First-principles data

Compound	Space group	Case	Theory	Remark	Specific surface energy [J/m2]
InLa2(001) slab	#62	film thickness 14.6 Å	DFT-r2SCAN	doubtful: it includes the strain energy of another functional's geometry	0.94
Mg2Si3O8(110) slab	#12	film thickness 14.2 Å	rSCAN	doubtful: it includes the strain energy of another functional's geometry	1.45
InIr4Y5(110) slab	#123	film thickness 4.7 Å	r²SCAN+SOC	doubtful: it includes the strain energy of another functional's geometry	1.17
NiRh8(110) slab	#139	film thickness 16.9 Å	MACE-MPA-0 (machine-learned potential)	-	2.29
Mg2GeO4(001) slab	#70	film thickness 10.8 Å	DFT-PBEsol	-	1.08
Pd4W(001) slab	#87	film thickness 5.7 Å	PET-OMat-S (machine-learned potential)	-	2.00
CuAg4S2(0001) slab	#166	film thickness 14.2 Å	DFT (LDA)	doubtful: it includes the strain energy of another functional's geometry	0.34
Ru2MgGe2(100) slab	#139	film thickness 4.2 Å	DFT-PBEsol	-	1.73
Mg2CaS3(11-20) slab	#164	film thickness 9.4 Å	revTPSS	doubtful: it includes the strain energy of another functional's geometry	0.96
Nb3Ti2N5(010) slab	#12	film thickness 4.3 Å	PET-MAD-S 1.6 (machine-learned potential)	-	1.10
NiMgSi(010) slab	#62	film thickness 7.9 Å	DFT-r2SCAN	-	1.53
VMo2C2	R-3m	(11-20) surface, 10.3 Å film	mBEEF	doubtful: it includes the strain energy of another functional's geometry	2.85
La2WN4	Fddd	(001) surface, 6.6 Å film	DFT-r2SCAN	-	1.02
Al2ZnAu2(100) slab	#59	film thickness 10.7 Å	optB88-vdW	doubtful: it includes the strain energy of another functional's geometry	1.08
AlGa2Pd2(11-20) slab	#164	film thickness 8.4 Å	DFT-HSE06	doubtful: it includes the strain energy of another functional's geometry	1.25
Al8CuRh2(010) slab	#12	film thickness 6.8 Å	HISS	doubtful: it includes the strain energy of another functional's geometry	1.26
Ir3Ta(0001) slab	#166	film thickness 11.1 Å	DFT-HSE06	doubtful: it includes the strain energy of another functional's geometry	3.03
OsK2O2Cl4(101) slab	#139	film thickness 10.8 Å	DFT (LDA)	doubtful: it includes the strain energy of another functional's geometry	0.14
CoAl	P213	(001) surface, 9.1 Å film	DFT-r2SCAN	doubtful: it includes the strain energy of another functional's geometry	2.07
Au4Pd3(010) slab	#71	film thickness 9.8 Å	MS0	doubtful: it includes the strain energy of another functional's geometry	1.53
YSbS3	P21/m	(010) surface, 6.1 Å film	vdW-DF3-opt1	doubtful: it includes the strain energy of another functional's geometry	0.81
Al2Ir(10-10) slab	#189	film thickness 18.4 Å	HISS	doubtful: it includes the strain energy of another functional's geometry	2.17
Al3Au2IrZrHf2(010) slab	#38	film thickness 5.8 Å	TM	doubtful: it includes the strain energy of another functional's geometry	2.32
Zn3Au2PdZr3(10-10) slab	#189	film thickness 12.9 Å	MACE-MPA-0 (machine-learned potential)	-	1.61
MgMnP	P4/nmm	(100) surface, 5.6 Å film	DFT (LDA)	doubtful: it includes the strain energy of another functional's geometry	1.86
In4ZnCa(110) slab	#63	film thickness 13.0 Å	HISS	doubtful: it includes the strain energy of another functional's geometry	0.55
Al2Cu3NiHf2(11-20) slab	#156	film thickness 4.1 Å	MACE-MPA-0 (machine-learned potential)	-	1.63
GdCd3	P63/mmc	(0001) surface, 7.4 Å film	DFT-HSE06	doubtful: it includes the strain energy of another functional's geometry	0.82
Cu4Pt5(100) slab	#139	film thickness 8.1 Å	MACE-MPA-0 (machine-learned potential)	-	1.62
wolframite-type MoMgO4(010) slab	-	film thickness 17.1 Å	DFT-PBEsol	-	0.52
Al2ZnNi2(0001) slab	#164	film thickness 9.7 Å	DFT-r2SCAN	-	1.77
Ga4InIr5(110) slab	#123	film thickness 4.2 Å	SevenNet-l3i5 (machine-learned potential)	-	1.38